DFT results

[DFT (LDA)] MnNi5 (space group Cmmm) (remark: doubtful: it includes the strain energy of another functional's geometry): enthalpy of formation = 0.0 eV atom⁻¹
[DFT-PBEsol] ordered W0.5Mo0.5N (space group R-3m): enthalpy of formation = -0.1 eV atom⁻¹
[optB88-vdW] AgCaNSr (space group Cmcm) (remark: doubtful: it includes the strain energy of another functional's geometry): enthalpy of formation = -0.8 eV atom⁻¹
[MACE-MPA-0 (machine-learned potential)] cesium tetrachloromanganate(II) (Cs2MnCl4) (space group I4/mmm) (remark: not the ground state): enthalpy of formation = -1.8 eV atom⁻¹; vs measured: Cs2MnCl4 (phase not stated): formation enthalpy = -333.8 kcal/mol (298 K, solution calorimetry)